PET-OMAD-S (machine-learned potential) gives zinc blende cadmium telluride (+0.5% biaxial strain in the (110) plane) an E_strain of 0.360 meV/atom and a mean in-plane stress σ_∥ (positive = tensile) of 0.333 GPa.
In experiments on unstrained LaCuOSe (tetragonal, P4/nmm), the band gap is 2.82 eV (direct). HSE03 gives lanthanum copper oxyselenide (space group P4/nmm, no. 129) (+2% biaxial strain in the (001) plane) a calculated band-gap energy of 2.45 eV.
PET-OMat-S (machine-learned potential) predicts that NaFeMnO4 (space group Imma, no. 74) has a volume of 11.6 A^3/atom.
In experiments on CsHgBr3 (E2_1 (perovskite type), Pm-3m) at ambient pressure, a = 5.78 Å (listed as cubic, diffraction). DFT (PBE) predicts that CsHgBr3 (space group Pm-3m) (at 0.5 GPa) has a lattice parameter a of 5.644 Å, a calculated density of 5.295 g/cc, an avg. NN distance r_NN of 3.056 Å and an average nearest-neighbor distance at the 6-coordinate Hg site of 2.822 Å.
DFT (PBEsol) gives Nb2TaN3 (space group P-6m2, no. 187) (on the lattice of Nb2VN3) a mean density of states in a window of roughly ±0.4 eV centred on E_F of 0.129 states/eV per atom.
DFT (PBE) predicts that CuAg7O4 (space group R-3m, no. 166) (+1% biaxial strain in the (10-10) plane) has an E_strain of 0.080 meV/atom and a mean in-plane stress σ_∥ (positive = tensile) of 0.131 GPa.
PET-OMat-S (machine-learned potential) predicts that Co4GeSi3 (space group Pm, no. 6) has a ΔE_f of -0.42 eV atom⁻¹.
r2SCAN meta-GGA predicts that Gd2SiMoO8 (space group I-4, no. 82) has a magnetic moment per atom of 1.17 μ_B/atom.
revPBE gives an ultrathin sheet of HfSSe a calculated band-gap energy of 0.75 eV.
r2SCAN meta-GGA predicts that Li2SrSnS4 (space group I-42m, no. 121) has a m_e* of 0.67 m0.
DFT (PBEsol) gives Ti5Si3C (space group P63/mcm, no. 193) (+1.5% biaxial strain in the (0001) plane) a lattice parameter a of 7.522 Å, a lattice constant c of 5.066 Å, a calculated density of 4.491 g/cc, an avg. NN distance r_NN of 2.389 Å, a minimum first-shell distance around C of 2.152 Å and a d_max from C to its first coordination shell of 2.152 Å.
PET-OMat-S (machine-learned potential) predicts that Sr2GaMnO5F (space group Pmmm, no. 47) (+4.5% shear strain between [100] and [001]) (remark: not the ground state) has an E_strain of 7.484 meV/atom and a shear stress τ of 4.407 GPa.
HSE06 hybrid DFT gives zirconium nitride fluoride (space group F-43m, no. 216) a calculated band-gap energy of 4.65 eV.
DFT (PBEsol) predicts that HfTiSi2O8 (space group I-4m2) has a calculated density of 5.555 g/cc, an avg. NN distance r_NN of 1.700 Å, a lattice parameter a of 6.440 Å, a lattice constant c of 5.917 Å and an average nearest-neighbor distance at the 8-coordinate Ti site of 2.113 Å.
DFT (PBE) predicts that ZnGeO2 (space group P4mm, no. 99) (remark: doubtful: it includes the strain energy of another functional's geometry) has a ΔE_f of -0.99 eV atom⁻¹.
MEAM (force field) gives Mn2FeCo3Ni6 (space group Pmm2, no. 25) (-0.8% biaxial strain in the (001) plane) a volume of 11.2 A^3/atom.
PET-OMat-S (machine-learned potential) predicts that Ga2AlAs3 (space group Imm2, no. 44) (+1.5% biaxial strain in the (001) plane) has a volume of 24.1 A^3/atom.
DFT-LDA gives chalcopyrite silver aluminum telluride (+3% uniaxial strain along [100]) a lowest optical phonon frequency at Γ (imaginary shown as negative) of 33.88 cm-1.
DFT-LDA gives Fe2Co2PdNi (space group Cm, no. 8) a magnetic moment per atom of 1.56 μ_B/atom.
DFT (PBE) gives Mo7RuN8 (space group P-3m1, no. 164) a mean density of states in a window of roughly ±0.4 eV centred on E_F of 0.485 states/eV per atom.
PET-OMat-S (machine-learned potential) gives alpha-sodium aluminate (space group R-3m, no. 166) (+1% uniaxial strain along [1-100]) an E_strain of 0.790 meV/atom and a uniaxial stress σ (positive in tension) of 2.639 GPa.
WC gives Hf2ZrCN2 (space group Imm2, no. 44) (remark: doubtful: it includes the strain energy of another functional's geometry) a ΔE_f of -1.68 eV atom⁻¹.
r2SCAN meta-GGA predicts that Ge3C (space group P3m1, no. 156) has a lattice parameter a of 3.604 Å, a lattice constant c of 6.085 Å, a calculated density of 5.577 g/cc and an avg. NN distance r_NN of 2.126 Å.
DFT-LDA gives Ga3RuC4 (space group Immm) a mean density of states in a window of roughly ±0.2 eV centred on E_F of 0.176 states/eV per atom.
LDA+SOC gives HfSnS4 (space group P-3m1, no. 164) (at 2 GPa) a hole effective mass m_h* harmonically averaged over directions of 0.540 m0.
DFT (PBEsol) gives Nb4AsP3 (space group Pmm2, no. 25) a mean density of states in a window of roughly ±0.2 eV centred on E_F of 0.144 states/eV per atom.
rVV10 predicts that AlW3Mo4 (space group P2) (+3.6% shear strain between [010] and [100]) has a mean density of states in a window of roughly ±0.2 eV centred on E_F of 0.562 states/eV per atom.
DFT (PBEsol) gives AgCuAl (space group I4mm, no. 107) a mean density of states in a window of roughly ±0.2 eV centred on E_F of 0.223 states/eV per atom and a mean Fermi velocity ⟨v_F⟩ of 11.05 10⁵ m/s.
DFT (PBE) gives an ultrathin sheet of niobium diselenide (on the lattice of MoSe2) a mean density of states in a window of roughly ±0.2 eV centred on E_F of 1.030 states/eV per atom.
DFT (PBEsol) predicts that Mn3Co3Sn2 (space group P-4m2, no. 115) has a lattice parameter a of 3.725 Å, a lattice constant c of 7.692 Å, a calculated density of 9.011 g/cc, an avg. NN distance r_NN of 2.634 Å, a minimum first-shell distance around Sn of 2.634 Å and a d_max from Sn to its first coordination shell of 2.711 Å.
DFT (PBE) gives Pb2HfSnO6 (space group P4/mmm, no. 123) (at 5 GPa) a lattice parameter a of 4.110 Å, a lattice constant c of 8.149 Å, a calculated density of 9.743 g/cc, an avg. NN distance r_NN of 2.211 Å and an average nearest-neighbor distance at the 6-coordinate Sn site of 2.045 Å.
GFN1-xTB (tight binding) predicts that Ti5HfCN5 (space group Cm, no. 8) (-0.5% uniaxial strain along [100]) has an E_strain of 0.177 meV/atom and a uniaxial stress σ (positive in tension) of -1.509 GPa.